DFT results

Q: What does HISS give for a neutral Sn-on-Se antisite (next to 6 Sn) in Sn3CdSe4 (space group R-3m, #166) (32-atom cell)?
A: The calculated E_gap (HOMO-LUMO) is 0.000 eV.

Q: What does DFT-HSE06 give for the (100) surface of Ag5Se2S (space group Imm2) (6.6 Å film)?
A: The calculated bandgap is 0.00 eV.

Q: What does DFT-PBEsol give for Ta substituting for Nb (12-fold site) in Nb5Te4 (space group I4/m) (1 in 15)?
A: The density of states within about 0.4 eV of the Fermi energy is 0.617 states/eV per atom.

Q: What does optB86b-vdW give for the (101) surface of TaAl (space group I41/amd) (10.7 Å film)?
A: The density of states within about 0.2 eV of the Fermi energy is 0.678 states/eV per atom.

Q: What does DFT-HSE06 give for Cu4Ag3LiBa4As8 (space group I-42m, #121)?
A: The atomic volume is 21.4 Å^3/atom.

Task: estimate the DFT-r2SCAN result for Y4CS3 (space group I4/mmm, #139).
Answer: density of states within about 0.4 eV of the Fermi energy 0.290 states/eV per atom

Q: What does DFT-r2SCAN give for the (110) surface plane of Pd3Pt5 (space group P4/mmm, #123) (3.9 Å film)?
A: The WF is 5.57 eV.

Q: What does DFT-r2SCAN give for an In atom occupying a Sn lattice site in SnGa2CdO6 (space group C2/c, #15) (1 in 4)?
A: The total spin magnetic moment of the cell is 1 Bohr magnetons and the largest single-site spin moment (m_max) is 0.254 Bohr magnetons.

Q: What does PBEsol+DMFT give for a Zn atom occupying a Mn lattice site in AlMn4Hf (space group F-43m, #216) (1 in 16)?
A: The largest lasting magnetic moment of any d shell in the paramagnetic regime is 2.535 Bohr magnetons and the largest instantaneous d-shell magnetic moment is 3.045 Bohr magnetons.

Q: What does MS-PBEl give for MoHf3C3N (space group Amm2, #38)?
A: The density of states within about 0.4 eV of the Fermi energy is 0.317 states/eV per atom.

Task: estimate the DFT-HSE06 result for the (10-10) surface plane of Cu2Pt3 (space group P-3m1, #164) (7.0 Å film).
Answer: WF 5.00 eV

Q: What does DFT-r2SCAN give for a neutral Ru vacancy (site 1 of 3) in WMoRu5Co (space group Amm2) (32-atom cell)?
A: The density of states within about 0.4 eV of the Fermi energy is 0.915 states/eV per atom.

Task: estimate the DFT-r2SCAN result for GaInCdSiAs4 (space group I-4, #82).
Answer: average electron effective mass 0.05 m_0

Q: What does DFT-r2SCAN give for the (010) surface plane of CdCs2AsH (space group P21/m, #11) (6.7 Å film)?
A: The calculated E_g (direct) is 1.052 eV.

Q: What does DFT-HSE06 give for the (11-20) surface plane of GaTi2N (space group R3m, #160) (5.9 Å film)?
A: The density of states within about 0.2 eV of the Fermi energy is 0.465 states/eV per atom.

Task: estimate the DFT-PBEsol result for a neutral missing O atom (4-fold site) in Cu2RuO5 (space group C2/m, #12) (32-atom cell, from the pure elements).
Answer: energy of formation 1.78 eV

Q: What does SevenNet-0+D3(BJ) (machine-learned potential) give for a S atom occupying a Br lattice site in H6AlO4Br (space group C2/c, #15) (1 in 4)?
A: The substitutional energy is 2.47 eV.

Task: estimate the DFT-HSE06 result for the (0001) surface of Co2AgSn4 (space group R-3m) (9.0 Å film) (remark: doubtful: it includes the strain energy of another functional's geometry).
Answer: specific surface energy 1.01 J/m^2

Task: estimate the OFR2 result for a sheet of Zr2TiPdTe8.
Answer: calculated E_gap (HOMO-LUMO) 0.037 eV

Q: What does r²SCAN+SOC give for a neutral Te vacancy (site 5 of 6) in Mo4SSeTe6 (space group Cm) (24-atom cell)?
A: The calculated E_gap (HOMO-LUMO) is 0.190 eV.

Q: What does MACE-MPA-0 (machine-learned potential) give for Y5ScAs3Te3 (space group Cm)?
A: The G_VRH is 40.70 GPa, the polycrystalline Young's modulus (Hill) is 101.5 GPa, the frequency of the highest optical mode at Γ in the computed cell is 199.9 cm-1, the energy relative to the composition-weighted average of Sc2AsTe and Y2AsTe in their R-3m forms is 9.725 meV atom⁻¹, the VRH Poisson's ratio is 0.247 and the longitudinal sound speed in the polycrystalline material is 4.588 km s⁻¹.

Task: estimate the DFT-PBEsol result for In6Au2Pd (space group Immm, #71).
Answer: atomic volume 22.6 Å^3/atom

Q: What does DFT-PBEsol give for a slab model of the (10-10) surface of SnMn3 (about 9 Å thick, with Ge for the outermost Sn) (remark: doubtful)?
A: The total magnetic moment per atom is 0.83 μ_B/atom.

Task: estimate the DFT-r2SCAN result for Ga substituting for Sn (site 4 of 4) in Pd3Au4AgSn8 (space group P-3m1) (1 in 24).
Answer: density of states within about 0.4 eV of the Fermi energy 0.355 states/eV per atom

Q: What does DFT-r2SCAN give for the (100) surface plane of Mn2Rb3Br7 (space group I4/mmm, #139) (7.9 Å film) (remark: not the ground state)?
A: The largest single-site spin moment (m_max) is 4.619 Bohr magnetons.

Task: estimate the DFT-r2SCAN result for Au6InBi5 (space group R32).
Answer: density 12.87 g/cc, nearest-neighbor distance averaged over all atoms 2.862 Å, unit-cell edge length a 7.902 Å, c-axis length 16.75 Å, average distance between Bi and its 6 nearest neighbours 2.999 Å and average distance between In and its 6 nearest neighbours 2.898 Å

Q: What does DFT-PBEsol give for a neutral missing S atom in spinel In2HgS4 (28-atom cell)?
A: The calculated width of the largest electronic gap close to E_F is 0.776 eV and the calculated E_gap (HOMO-LUMO) is 0.776 eV.
In experiments on undoped In2HgS4 (spinel, Fd-3m), the band gap is 2.0 eV.

Q: What does DFT-r2SCAN give for TiZr2HfS6O2 (space group C2, #5)?
A: The ΔH_f is -1.91 eV atom⁻¹.

Task: estimate the DFT-HSE06 result for a slab model of the (10-11) surface of Ag2Pt (about 11 Å thick ({511} on the underlying cubic axes), with Cu for the outermost Ag).
Answer: calculated bandgap 0.00 eV

Q: What does r²SCAN+D3(BJ) give for ordered Hf0.75Ti0.25Se2 (space group P-3m1, #164)?
A: The unit-cell edge length a is 3.706 Å and the c-axis length is 24.62 Å.

Q: What does SevenNet-0 (machine-learned potential) give for TlYSSe (space group P63mc, #186)?
A: The compression modulus is 40 GPa.

Task: estimate the DFT-r2SCAN result for a Pb atom occupying an Ag lattice site (site 1 of 2) in CuAg2AsS4 (space group I-4, #82) (1 in 8).
Answer: calculated width of the largest electronic gap close to E_F 0.560 eV and calculated E_gap (HOMO-LUMO) 0.000 eV